Crystal; Symmetry; System; Method; Theoretical band gap [eV]
Au2Ge; Fm-3m; on the lattice of Au2Si; DFT-HSE06; 0.00
LiBaTeF; P4/nmm; -; RS-DDH; 3.88
Bi3Mg4Rb; P4/mmm, No. 123; -; PBEsol+D3(BJ); 0.52
CdSe2Sn2Te; I4/mmm, No. 139; -; DFT-HSE06; 0.00